Simulation summary

Compound; Symmetry; Case; Theory; Remark; Result
Al adatom on Al-terminated Cmmm Al2Ti(001); -; ideal cut, lowest-energy termination, with the a axis shorter than b; RPBE + transition-state theory with r2SCAN vibrations; "the same calculation in r2SCAN missed its lab check on pure metals' adatoms; this ideal face wouldn't be stable in equilibrium"; log10 of the [100]-direction defect diffusion coefficient in cm²/s at 300 °C -6.8
the Hf adatom on Al-terminated D022 Al3Hf(112); -; top atoms shifted to the lowest form found in the cut's own cell; RPBE + transition-state theory with r2SCAN vibrations; "the same calculation in r2SCAN missed its lab check on pure metals' adatoms; its lowest form is Hf on Al's site plus Al adatom; a lower path may exist; no saddle was resolved above the path's highest minimum; the saddle point is unconfirmed; uses lower magnetic states in which it wasn't relaxed"; "log10 of the [111̄]-direction defect diffusion coefficient in cm²/s at 300 °C -16.3; log10 of the surface diffusion coefficient for mass transport times layer thickness, δD_s in cm³/s, at 100 °C along [111̄] for the stoichiometric crystal -51.2; log10 of the surface diffusion coefficient for mass transport times layer thickness, δD_s in cm³/s, at 300 °C along [111̄] for the stoichiometric crystal -36.5; log10 of the surface diffusion coefficient for mass transport times layer thickness, δD_s in cm³/s, at 400 °C along [111̄] for the stoichiometric crystal -32.5"
Si vacancy on Si-terminated fluorite CoSi2(111); -; ideal cut, lowest-energy termination; r2SCAN + transition-state theory with r2SCAN vibrations; "this method missed its lab check on pure metals' adatoms; the vibrations may not be converged with the k-points; the vibrations' electronic state is unsure; this ideal face wouldn't be stable in equilibrium"; "log10 of the defect diffusivity in cm²/s at 300 °C -11.3; log10 [δ_sD_s (cm³/s)], 100 °C, stoichiometric compound -42.8; log10 [δ_sD_s (cm³/s)], 300 °C, stoichiometric compound -31.5; log10 [δ_sD_s (cm³/s)], 400 °C, stoichiometric compound -28.3"
LaSi2; I41/amd; interstitial La; r2SCAN + transition-state theory with r2SCAN vibrations; "this method missed its lab check on diffusion in compounds; its lowest form is La on Si's site plus Si interstitial; a lower path may exist"; log10(D_defect,c / cm² s⁻¹) at 300 °C -13.7
cobalt monosilicide (CoSi); P2₁3, no. 198; Si-site vacancy (V_Si); PBEsol + transition-state theory with r2SCAN vibrations; "the same calculation in r2SCAN missed its lab check on diffusion in compounds; the vibrations' electronic state is unsure"; log10 of the defect diffusion coefficient in cm²/s at 300 °C -10.2
elemental ruthenium (Ru); P6₃/mmc, no. 194; vacancy (V_Ru); PBEsol + transition-state theory with r2SCAN vibrations; the same calculation in r2SCAN missed its lab check on diffusion in compounds, but not in pure metals; lg D of the defect itself, ⊥ c, 300 °C, D in cm² s⁻¹ -22.4
HfAl; Cmcm; Hf vacancy; PBEsol + transition-state theory with r2SCAN vibrations; "the same calculation in r2SCAN missed its lab check on diffusion in compounds; a lower path may exist"; log₁₀ of the defect's own diffusivity parallel to b (cm²/s, not multiplied by defect concentration) at 300 °C -18.7
Ir-Al compound IrAl; Pm3̄m, no. 221; paired Ir and Al vacancies; RPBE + transition-state theory with r2SCAN vibrations; "the same calculation in r2SCAN missed its lab check on diffusion in compounds; a lower path may exist"; log10 of the defect diffusion coefficient in cm²/s at 300 °C -23.4
V_Ir at the fcc Ir(331) surface; -; ideal cut; r2SCAN + transition-state theory with r2SCAN vibrations; this method missed its lab check on pure metals' adatoms; "base-10 logarithm of the defect diffusion coefficient (cm²/s) across [1̄10] at 300 °C -19.1; log10 of the thickness–diffusivity product δD_s for surface diffusion perpendicular to [1̄10] in cm³ s⁻¹ at 100 °C -47.3; log10 of the thickness–diffusivity product δD_s for surface diffusion perpendicular to [1̄10] in cm³ s⁻¹ at 300 °C -33.8; log10 of the thickness–diffusivity product δD_s for surface diffusion perpendicular to [1̄10] in cm³ s⁻¹ at 400 °C -30.1"
AuAl(101̄) surface Al vacancy (P21/m, Al/Au-terminated); -; ideal cut, lowest-energy termination, cell with β = 92°; RPBE + transition-state theory with r2SCAN vibrations; "the same calculation in r2SCAN missed its lab check on pure metals' adatoms; a lower path may exist; a lower form of the defect may exist; may depend on the cell's size; this ideal face wouldn't be stable in equilibrium"; "base-10 logarithm of the defect diffusion coefficient (cm²/s) across [010] at 300 °C -10.4; common logarithm of the surface mass-transport product δD (cm³/s) across [010] in stoichiometric material at 100 °C -29.7; common logarithm of the surface mass-transport product δD (cm³/s) across [010] in stoichiometric material at 300 °C -22.6; common logarithm of the surface mass-transport product δD (cm³/s) across [010] in stoichiometric material at 400 °C -20.6"
Si monovacancy on the Lu termination of CrB-type LuSi(010); -; ideal cut, lowest-energy termination; RPBE + transition-state theory with r2SCAN vibrations; "the same calculation in r2SCAN missed its lab check on pure metals' adatoms; uses lower magnetic states in which it wasn't relaxed; this ideal face wouldn't be stable in equilibrium"; "log10 of the [001]-direction defect diffusion coefficient in cm²/s at 300 °C -21.8; log10 of the surface diffusion coefficient for mass transport times layer thickness, δD_s in cm³/s, at 100 °C along [001] for the stoichiometric crystal -59.6; log10 of the surface diffusion coefficient for mass transport times layer thickness, δD_s in cm³/s, at 300 °C along [001] for the stoichiometric crystal -41.4; log10 of the surface diffusion coefficient for mass transport times layer thickness, δD_s in cm³/s, at 400 °C along [001] for the stoichiometric crystal -36.3"
the Zr adatom on Al/Zr-terminated L12 Zr3Al(100); -; top atoms shifted to the lowest form found in the cut's own cell; r2SCAN + transition-state theory with r2SCAN vibrations; "this method missed its lab check on pure metals' adatoms; its lowest form is Zr on Al's site plus Al adatom; may include the magnetism of the slab's underside; uses lower magnetic states in which it wasn't relaxed"; "log10 of the defect diffusivity in cm²/s at 300 °C -10.6; log10 [δ_sD_s (cm³/s)], 100 °C, stoichiometric compound -39.4; log10 [δ_sD_s (cm³/s)], 300 °C, stoichiometric compound -28.9; log10 [δ_sD_s (cm³/s)], 400 °C, stoichiometric compound -26.0"
Pt vacancy on Al/Pt-terminated fluorite PtAl2(110); -; ideal cut; PBEsol + transition-state theory with r2SCAN vibrations; "the same calculation in r2SCAN missed its lab check on pure metals' adatoms; a lower path may exist; may not be converged with the cell's size; this ideal face wouldn't be stable in equilibrium"; "log10 of the [1̄10]-direction defect diffusion coefficient in cm²/s at 300 °C -15.0; log10 of the surface diffusion coefficient for mass transport times layer thickness, δD_s in cm³/s, at 100 °C along [1̄10] for the stoichiometric crystal -39.4; log10 of the surface diffusion coefficient for mass transport times layer thickness, δD_s in cm³/s, at 300 °C along [1̄10] for the stoichiometric crystal -28.6; log10 of the surface diffusion coefficient for mass transport times layer thickness, δD_s in cm³/s, at 400 °C along [1̄10] for the stoichiometric crystal -25.6"
pentamolybdenum trisilicide (Mo₅Si₃); I4/mcm, no. 140; Mo self-interstitial (Moᵢ); r2SCAN + transition-state theory with r2SCAN vibrations; "this method missed its lab check on diffusion in compounds; its lowest form is Mo on Si's site plus Si interstitial"; log10(D_defect,c / cm² s⁻¹) at 300 °C -15.0
the Rh adatom on fcc Rh(100); -; ideal cut; PBEsol + transition-state theory with r2SCAN vibrations; the same calculation in r2SCAN missed its lab check; "log10 of the defect diffusivity in cm²/s at 300 °C -11.6; log10 of the surface mass-transfer diffusivity δD in cm³/s at 100 °C -36.0; log10 of the surface mass-transfer diffusivity δD in cm³/s at 300 °C -26.9; log10 of the surface mass-transfer diffusivity δD in cm³/s at 400 °C -24.4"
the Cu adatom on Al/Cu-terminated θ-CuAl2(101); -; top atoms shifted to the lowest form found in the cut's own cell; PBEsol + transition-state theory with r2SCAN vibrations; "the same calculation in r2SCAN missed its lab check on pure metals' adatoms; its lowest form is Cu on Al's site plus Al adatom; a lower path may exist; this form of the face wouldn't be stable in equilibrium; the path runs obliquely to this direction"; "base-10 logarithm of the defect diffusion coefficient (cm²/s) across [1̄1̄1] at 300 °C -10.7; common logarithm of the surface mass-transport product δD (cm³/s) across [1̄1̄1] in stoichiometric material at 100 °C -26.4; common logarithm of the surface mass-transport product δD (cm³/s) across [1̄1̄1] in stoichiometric material at 300 °C -20.5; common logarithm of the surface mass-transport product δD (cm³/s) across [1̄1̄1] in stoichiometric material at 400 °C -18.9"
the Al adatom on Al-terminated L12 Al3Sc(210); -; ideal cut, lowest-energy termination; RPBE + transition-state theory with r2SCAN vibrations; "the same calculation in r2SCAN missed its lab check on pure metals' adatoms; this ideal face wouldn't be stable in equilibrium"; base-10 logarithm of the defect diffusion coefficient (cm²/s) across [001] at 300 °C -14.4
the Nb adatom on Si-terminated C40 NbSi2(10-10); -; top atoms shifted to the lowest form found in the cut's own cell; PBEsol + transition-state theory with r2SCAN vibrations; "the same calculation in r2SCAN missed its lab check on pure metals' adatoms; its lowest form is Nb on Si's site plus Si adatom; a lower path may exist"; "base-10 logarithm of the defect diffusion coefficient (cm²/s) across [010] at 300 °C -18.5; common logarithm of the surface mass-transport product δD (cm³/s) across [010] in stoichiometric material at 100 °C -53.8; common logarithm of the surface mass-transport product δD (cm³/s) across [010] in stoichiometric material at 300 °C -38.1; common logarithm of the surface mass-transport product δD (cm³/s) across [010] in stoichiometric material at 400 °C -33.7"
adatom of aluminum on the Al–Ru-terminated (110) facet of Ru₂Al₃ in the Os₂Al₃ structure; -; ideal cut; RPBE + transition-state theory with r2SCAN vibrations; "the same calculation in r2SCAN missed its lab check on pure metals' adatoms; this ideal face wouldn't be stable in equilibrium; uses lower magnetic states in which it wasn't relaxed"; log10 of the [1̄10]-direction defect diffusion coefficient in cm²/s at 300 °C -10.6
Al8Mo3; C2/m; Al on Mo's site paired with one Mo vacancy, cell with β = 101°; RPBE + transition-state theory with r2SCAN vibrations; "the same calculation in r2SCAN missed its lab check on diffusion in compounds; a lower path may exist; uses lower magnetic states in which it wasn't relaxed; the path runs obliquely to this direction; an unusually large prefactor, for which the harmonic approximation is untested"; log10(D_defect,c / cm² s⁻¹) at 300 °C -45.1
adsorbed Ta atom on Si/Ta-terminated Ta₂Si(101) (CuAl₂ type); -; ideal cut, lowest-energy termination; r2SCAN + transition-state theory with r2SCAN vibrations; "this method missed its lab check on pure metals' adatoms; its lowest form is Ta on Si's site plus Si adatom; this ideal face wouldn't be stable in equilibrium"; "log10 of the [1̄1̄1]-direction defect diffusion coefficient in cm²/s at 300 °C -15.0; log10 of the surface diffusion coefficient for mass transport times layer thickness, δD_s in cm³/s, at 100 °C along [1̄1̄1] for the stoichiometric crystal -36.4; log10 of the surface diffusion coefficient for mass transport times layer thickness, δD_s in cm³/s, at 300 °C along [1̄1̄1] for the stoichiometric crystal -27.3; log10 of the surface diffusion coefficient for mass transport times layer thickness, δD_s in cm³/s, at 400 °C along [1̄1̄1] for the stoichiometric crystal -24.8"
titanium disilicide (TiSi₂); Fddd, no. 70; Si self-interstitial (Siᵢ), with a the shortest axis and c the longest; PBEsol + transition-state theory with r2SCAN vibrations; "the same calculation in r2SCAN missed its lab check on diffusion in compounds; the barrier is too low for transition-state theory"; log10 of the defect diffusion coefficient along the a axis in cm²/s at 300 °C -3.5
Zr adatom on Al-terminated L12 Al3Zr(110); -; ideal cut, lowest-energy termination; r2SCAN + transition-state theory with r2SCAN vibrations; "this method missed its lab check on pure metals' adatoms; uses lower magnetic states in which it wasn't relaxed"; "base-10 logarithm of the defect diffusion coefficient (cm²/s) across [001] at 300 °C -13.8; common logarithm of the surface mass-transport product δD (cm³/s) across [001] in stoichiometric material at 100 °C -42.4; common logarithm of the surface mass-transport product δD (cm³/s) across [001] in stoichiometric material at 300 °C -30.8; common logarithm of the surface mass-transport product δD (cm³/s) across [001] in stoichiometric material at 400 °C -27.6"
yttrium monosilicide (YSi); Cmcm, no. 63; paired Y and Si vacancies; r2SCAN + transition-state theory with r2SCAN vibrations; "this method missed its lab check on diffusion in compounds; a lower path may exist; uses lower magnetic states in which it wasn't relaxed"; log10 of the defect diffusion coefficient along the a axis in cm²/s at 300 °C -17.9
dinickel silicide (Ni₂Si); Pnma, no. 62; paired Ni and Si vacancies; r2SCAN + transition-state theory with r2SCAN vibrations; "this method missed its lab check on diffusion in compounds; a lower path may exist"; log₁₀ of the defect's own diffusivity parallel to b (cm²/s, not multiplied by defect concentration) at 300 °C -12.0
Zr-Al compound ZrAl; Cmcm, no. 63; Al-site vacancy (V_Al); PBEsol + transition-state theory with r2SCAN vibrations; the same calculation in r2SCAN missed its lab check on diffusion in compounds; log10 of the defect diffusion coefficient along the a axis in cm²/s at 300 °C -18.0
adsorbed atomic Pt on the Si-terminated surface of (110)-oriented I4/mmm Pt₂Si; -; ideal cut, lowest-energy termination; RPBE + transition-state theory with r2SCAN vibrations; "the same calculation in r2SCAN missed its lab check on pure metals' adatoms; the barrier is too low for transition-state theory"; "log10 of the [1̄10]-direction defect diffusion coefficient in cm²/s at 300 °C -4.0; log10 of the surface diffusion coefficient for mass transport times layer thickness, δD_s in cm³/s, at 100 °C along [1̄10] for the stoichiometric crystal -18.9; log10 of the surface diffusion coefficient for mass transport times layer thickness, δD_s in cm³/s, at 300 °C along [1̄10] for the stoichiometric crystal -16.0; log10 of the surface diffusion coefficient for mass transport times layer thickness, δD_s in cm³/s, at 400 °C along [1̄10] for the stoichiometric crystal -15.2"
Si_ad on Si/Zr-terminated C49-ZrSi₂(001); -; ideal cut; PBEsol + transition-state theory with r2SCAN vibrations; "the same calculation in r2SCAN missed its lab check on pure metals' adatoms; this ideal face wouldn't be stable in equilibrium"; log10 of the [100]-direction defect diffusion coefficient in cm²/s at 300 °C -5.0
Ni adatom on Al/Ni-terminated D513 Ni2Al3(01-11); -; ideal cut, lowest-energy termination; PBEsol + transition-state theory with r2SCAN vibrations; "the same calculation in r2SCAN missed its lab check on pure metals' adatoms; a lower form of the defect may exist; this ideal face wouldn't be stable in equilibrium"; "log10 of the [100]-direction defect diffusion coefficient in cm²/s at 300 °C -12.2; log10 of the surface diffusion coefficient for mass transport times layer thickness, δD_s in cm³/s, at 100 °C along [100] for the stoichiometric crystal -43.6; log10 of the surface diffusion coefficient for mass transport times layer thickness, δD_s in cm³/s, at 300 °C along [100] for the stoichiometric crystal -31.8; log10 of the surface diffusion coefficient for mass transport times layer thickness, δD_s in cm³/s, at 400 °C along [100] for the stoichiometric crystal -28.5"
hafnium disilicide (HfSi₂); Cmcm, no. 63; paired Hf and Si vacancies; RPBE + transition-state theory with r2SCAN vibrations; "the same calculation in r2SCAN missed its lab check on diffusion in compounds; a lower path may exist"; log10 of the defect diffusion coefficient along the a axis in cm²/s at 300 °C -20.8
the Al adatom on Al/Lu-terminated L12 Al3Lu(100); -; ideal cut, lowest-energy termination; RPBE + transition-state theory with r2SCAN vibrations; the same calculation in r2SCAN missed its lab check on pure metals' adatoms; "log10 of the defect diffusivity in cm²/s at 300 °C -4.4; log10 [δ_sD_s (cm³/s)], 100 °C, stoichiometric compound -24.5; log10 [δ_sD_s (cm³/s)], 300 °C, stoichiometric compound -19.4; log10 [δ_sD_s (cm³/s)], 400 °C, stoichiometric compound -18.0"
Al-Y compound Al₂Y; Fd3̄m, no. 227; Al-site vacancy (V_Al); RPBE + transition-state theory with r2SCAN vibrations; the same calculation in r2SCAN missed its lab check on diffusion in compounds; log10 of the defect diffusion coefficient in cm²/s at 300 °C -8.8